Simulation summary

| formula | space group | system | method | remark | result | measured |
|---|---|---|---|---|---|---|
| Ag₂O₄SiZn | Pc | Cu-for-Zn substitution, on 1 of 4 sublattice sites | DFT-r2SCAN | - | net μ_spin per cell 1 μB; largest local spin magnetic moment μ_spin 0.650 μB | - |
| PtGaSi | P4/nmm | neutral Si vacancy, 24-atom cell | DFT-r2SCAN | - | N(E) within ~0.4 eV of EF 0.366 states/eV per atom | - |
| Ni₂Pt₂W | C2/m | - | SevenNet-0 (machine-learned potential) | doubtful: it relaxed to a cell whose proportions differ from the given one's by over 8% | GH 59.59 GPa; polycrystalline Young's modulus (Hill) 165.8 GPa; Voigt-Reuss-Hill Poisson ratio ν_VRH 0.391; speed of sound (longitudinal, polycrystalline) 4.441 km s⁻¹; transverse sound velocity vt of the polycrystalline aggregate 1.877 km s⁻¹; θD from the mean sound velocity 264.9 K | - |
| KAu2PSe4 | I222 | - | DFT-HSE06 | - | theoretical widest DOS gap near the Fermi level EF 1.763 eV; theoretical HOMO-LUMO gap 1.763 eV | - |
| GaGeSb | P3̄m1 | Si-for-Ge substitution, on 1 of 8 sublattice sites | DFT-r2SCAN | - | N(E) within ~0.4 eV of EF 0.069 states/eV per atom | - |
| Ta3WSe8 | - | neutral Ta vacancy (site 1 of 3) in a sheet, 36-atom cell | MS-PBEl | - | work function φ 5.33 eV | - |
| As₃Ga₆PSb₂ | C222 | neutral As on the Ga site (next to 2 As and 2 Sb), 24-atom host supercell | PBE0-1/3 | - | theoretical widest DOS gap near the Fermi level EF 1.269 eV; theoretical HOMO-LUMO gap 1.269 eV | - |
| Ru4AlGe5 | Amm2 | - | DFT-PBEsol | - | N(E) within ~0.4 eV of EF 0.685 states/eV per atom; spin polarization around the Fermi energy 3.81 %; largest local spin magnetic moment μ_spin 0.304 μB | - |
| Mg₂O₄Si | P3̄m1 | Ga-for-Mg substitution (site 1 of 2), on 1 of 12 sublattice sites | DFT-r2SCAN | - | theoretical widest DOS gap near the Fermi level EF 3.174 eV; theoretical HOMO-LUMO gap 0.732 eV | undoped Mg2O4Si (forsterite, Pnma): band gap 8.7 eV (300 K, normal-incidence specular reflectance) |
| BLa₂Pd₆ | R3̄m | - | DFT-PBEsol | - | bulk modulus 136 GPa | - |
| As₂Se₅ | Fdd2 | - | DFT-PBEsol | - | theoretical widest DOS gap near the Fermi level EF 1.785 eV; theoretical HOMO-LUMO gap 1.785 eV | - |
| Ag₂GeS₄Sb | Pmn2₁ | Se-for-S substitution (site 2 of 3), on 1 of 16 sublattice sites | SOGGA | doubtful: the cells may differ in a second way, such as a distortion that only some of them made, so their differences needn't come from the stated change | N(E) within ~0.4 eV of EF 0.140 states/eV per atom | - |
| Al₂PZr₆ | P6̄2m | (101̄0) surface, 6.5 Å thick film | MS-B86bl | - | N(E) within ~0.2 eV of EF 1.373 states/eV per atom | - |
| Li₂S₃Te | P2₁/c | (001) surface, 7.7 Å thick film | DFT-r2SCAN | doubtful: it includes the strain energy of another functional's geometry | surface energy per unit area 0.21 J m⁻² | - |
| Zr4FeCu3 | P4/mmm | neutral Fe vacancy, 32-atom cell, from the pure elements | TM | doubtful: it includes the strain energy of another functional's geometry | formation enthalpy 1.23 eV | - |
| CuIn5S4Se4 | P-42m | neutral In vacancy (next to 4 Se), 28-atom cell, from the pure elements | DFT-r2SCAN | - | formation enthalpy 3.51 eV | - |
| Co₂Fe₃Ni₃ | P4mm | (110) surface, 3.4 Å thick film | DFT-HSE06 | - | net magnetic moment μ 2.06 Bohr magnetons per atom | - |
| Nb3VCu8 | C2/m | - | DFT-r2SCAN | - | V/N 13.3 A^3/atom | - |
| CoGaPtTi | - | (100) slab, thickness of about 10 Å, with substitution of the outermost Ga by In | DFT-r2SCAN | - | work function φ 4.33 eV | - |
| Hf6PdGa2 | P-62m | neutral Ga vacancy, 27-atom cell | DFT-HSE06 | - | N(E) within ~0.4 eV of EF 0.642 states/eV per atom | - |
| IrKSe₂ | R3̄m | (112̄0) surface, 9.7 Å thick film | N12-SX | - | theoretical lowest direct band-gap energy E_dir 1.143 eV | - |
| BaO₄SnSr | Cmc2₁ | - | DFT-PBEsol | - | direction-averaged hole mass mh (harmonic mean) 2.024 m0; ΔE_mix vs. Cmce Sr₂SnO₄ and Cmce Ba₂SnO₄ 14.17 meV atom⁻¹ | - |
| MoTiV₂ | F4̄3m | - | DFT-HSE06 | - | N(E) within ~0.4 eV of EF 1.271 states/eV per atom | - |
| Zn8SeTe7 | P3m1 | neutral Te vacancy (site 1 of 7), 48-atom cell, from the pure elements | DFT-HSE06 | doubtful: it includes the strain energy of another functional's geometry | formation enthalpy 3.44 eV | - |